When monoclinic Hf1 O8 Si2 Sn1 (space group #3) is calculated with mBJ (remark: doubtful), the hole effective mass (harmonic mean over directions) is 2.563 m0.
When orthorhombic Al1 As2 Ga2 Sb1 (space group #44) is calculated with BLYP+D3 (remark: doubtful: the gap is so narrow that the bands may be inverted), the hole effective mass (harmonic mean over directions) is 0.050 m0.
We ran r2SCAN+D3(BJ) on rhombohedral Bi2 S3 Sb2 Se3 (space group #160) (+1.5% strain applied along the [1-100] axis) (remark: doubtful) and found that its hole effective mass (harmonic mean over directions) is 0.346 m0.
When monoclinic Br2 Nb1 Se2 (space group #12) is calculated with PBE, the hole effective mass (harmonic mean over directions) is 1.673 m0.
We ran TPSS on rhombohedral lithium vanadium niobium oxide (Li2VNbO6) (space group #148) (remark: doubtful) and found that its hole effective mass (harmonic mean over directions) is 0.871 m0.
We ran LAK on rhombohedral strontium lanthanum ruthenium oxide (Sr2LaRuO6) (space group #148) and found that its hole effective mass (harmonic mean over directions) is 3.993 m0 and its maximum local spin moment is 2.122 Bohr magnetons.
We ran PBE on CuAu-ordered AlGaN2 and found that its hole effective mass (harmonic mean over directions) is 0.500 m0.
We ran SCAN on ZrTi3O8 (space group P2) (-1.6% uniaxial strain along [001]) (remark: doubtful) and found that its hole effective mass (harmonic mean over directions) is 2.239 m0.